Computed values

At the DFT-r2SCAN level, K2Rb3CsAs2 (space group P3m1) (-1% uniaxial deformation along [0001]) shows an average transverse strain of 0.181 %.

At the vdW-DF-cx level, tetragonal zircon bismuth vanadate (+2.25% isotropic strain within the (001) plane) shows a strain energy E_s of 7.814 meV/atom and a mean in-plane stress σ_∥ (positive = tensile) of 3.553 GPa.

According to DFT-r2SCAN, AlGa2In2As5 (space group I-4m2) has a directional harmonic mean hole mass ⟨1/m_h*⟩⁻¹ of 0.119 mₑ.

According to MS1, Al2Ga2PAs3 (space group Fmm2) has a mean atomic volume of 22 Å^3/atom.

According to DFT-r2SCAN, V2ZrTiSi2 (space group I4mm) has a DOS within ~0.2 eV of E_F of 0.516 states/eV per atom.

According to DFT-PBEsol, SnGeSi3 (space group R3m) has a minimum optical phonon frequency ω_min at the Γ point (imaginary modes negative) of 47.51 cm-1.

According to DFT-PBEsol, Mg3Te2S (space group Cc) has a mean atomic volume of 29 Å^3/atom.

According to HISS, AuPdTi4 (space group Cmmm) has a mean atomic volume of 16 Å^3/atom.

According to DFT-PBEsol, Nb2ZrHf3N6 (space group P-6m2) has a heat of formation of -1.7 eV/atom.

At the DFT-HSE06 level, CuCaO2 (space group P4/mmm) (+0.75% uniaxial deformation along [110]) shows a calculated band-gap energy of 0.0 eV. As measured, unstrained CuCaO2 (P4/mmm) has a band gap of 1.5 eV.

According to DFT-r2SCAN, nisbite (nickel diantimonide) has a heat of formation of -0.2 eV/atom. In the lab, NiSb2 (Pnnm) shows a formation enthalpy of -74.1 kJ/mol (ε).

At the optB86b-vdW level, CuPd2Fe (space group Fmmm) shows a DOS within ~0.4 eV of E_F of 0.637 states/eV per atom, a spin polarization near the Fermi level of -57.26 % and a highest spin magnetic moment among all atomic sites of 3.140 μB.

At the DFT-HSE06 level, SnCdK2S4 (space group I-42m) shows a calculated min. direct gap of 3.234 eV.

According to DFT-PBEsol, Pt4LaCa (space group Immm) has a heat of formation of -0.8 eV/atom.

According to r2SCAN+D3(BJ), Sn3TiSe8 (space group P2/m) (+1.2% uniaxial deformation along [100]) (remark: without LO-TO splitting) has a top zone-centre optical mode of 274 cm-1.

According to DFT-PBEsol, CuLaAs (space group P-6m2) has a v_t (polycrystal) of 2.894 km/s and an elastic-constant Debye temperature T_D of 346.9 K.